Calculated properties

Na2ZnGeO4 (Pc) was studied in DFT-HSE06, where its computed Eg^dir equals 4.62 eV, its computed band-gap energy (incl. SOC) equals 4.53 eV, its calculated density equals 3.84 g/cc and its E_compound − E_competing phases equals -25 meV per atom.